Simulation summary

TASK on r2SCAN geometries run on GaAs (F-43m) with Be on 3.7% of the Ga sites (8.1×10²⁰ cm⁻³), periodic array of neutral dopants, at the undoped r2SCAN lattice, no spin-orbit coupling (remark: not checked against measurements) finished: ratio of doped to pristine band group velocity at the Fermi level, with supercell folding corrected for = 0.98, Fermi-surface spectral weight of the unfolded band = 99 %, fraction of the band's weight on beryllium at the Fermi surface = 0.7 %, percentage contribution of the replaced atom to the undoped band at the Fermi level = 1.0 %
transition-state theory on optB88-vdW//r2SCAN+rVV10 run on a-SiO2 (F coverage: 4.1 nm⁻²), Mo(CO)6 adsorbed, slab cell with a surface area of 1.45 nm² (remark: not checked against measurements; one patch of a glass that a learned potential made; the slab has a lower form) finished: Arrhenius desorption activation energy of the intact molecule at 250 °C = 0.72 eV, log10 k_des (k_des in s⁻¹) for desorption of the intact molecule at 150 °C = 8.6, log10 k_des (k_des in s⁻¹) for desorption of the intact molecule at 250 °C = 10.2, log10 k_des (k_des in s⁻¹) for desorption of the intact molecule at 350 °C = 11.3, log10 k_des (k_des in s⁻¹) for desorption of the intact molecule at 450 °C = 12.1
HSE06 on r2SCAN geometries run on amorphous 4:1:1 indium-gallium-zinc oxide, O atom (bonded to 2 In, 1 Ga and 1 Zn at 2.00 to 2.30 Å), quenched, defect-free, sample ID 3 (remark: such values missed their lab check; a learned potential made the glass) finished: ¹⁷O quadrupole coupling constant (C_Q) = 1.79 MHz
r2SCAN with half a core hole run on amorphous InGaZnO4 quenched at 3 K/ps, O atom (neighbours Ga at 1.85 Å (which has 4 O), In at 2.09 Å (6 O), In at 2.20 Å (6 O)), melt-quench model no. 4, without defects, 1 eV smearing, energy calibration from the experimental ZnO peak position (remark: not checked against measurements; a learned potential made the glass) finished: O K-edge σ_abs at peak 1 of 5 = 0.93 Mb, O K-edge XANES peak height (absolute cross section, 2nd of 5 peaks) = 0.92 Mb, O K-edge absorption cross section at the 3rd of 5 peaks = 0.73 Mb, O K-edge absorption cross section at the 4th of 5 peaks = 0.72 Mb, O K-edge absorption cross section at the 5th of 5 peaks = 0.52 Mb
PBE0-D3(BJ)//ωB97X-D3(BJ) run on gas-phase dissociative ionization e⁻ + Ru(CO)4(thf) → Ru(CO)3(thf) + CO⁺ + 2 e⁻, thf: tetrahydrofuran (remark: not checked against measurements) finished: thermochemical threshold E_th(0 K) = 15.16 eV
r2SCAN+rVV10 run on freestanding (100) film of cubic-phase CeO2 (fluorite, space group Fm-3m) with a thickness of 6 cation layers, unpassivated (remark: the same calculation in HSE06 missed its lab check; the k-mesh can miss a band edge) finished: average bulk-referenced IP of the two surfaces = 7.57 eV
optB86b-vdW run on 5-layer stack of MoS2 in AbA BcB CbC BaB AbA stacking, stacking written from the bottom layer up, anion sites capitalized (remark: not checked against measurements) finished: lattice constant (fixed at the monolayer value) = 3.161 Å, interlayer binding energy per unit area per interface = 25.29 meV/Å², electrostatic potential offset between vacuum plateaus (top minus bottom) = -118.3 mV, OOP 2D polarization (positive when pointing up) = -1.047 pC/m
PBEsol on r2SCAN+rVV10 geometries run on a shorted capacitor of polar (Pca21) Hf0.5Zr0.5O2 (111) between Ru(0001) electrodes, 6 cation planes thick, ordered alloy, hcp Ru strained to fit the film, abrupt single-domain model, polarization counted from cubic fluorite, with 1/2 O added for each outermost cation at its top interface, polarized toward the top interface (remark: not checked against measurements) finished: electric field in the film perpendicular to the interfaces (positive in the polarisation direction) = 3.3 MV/cm